First-principles data

rev-vdW-DF2 gives a single Re atom adsorbed on a suspended 2H-WS₂ monolayer (remark: the same atoms are lower as another defect; not checked against measurements) a binding energy of the free neutral atom to the sheet (positive if bound) of 1.34 eV.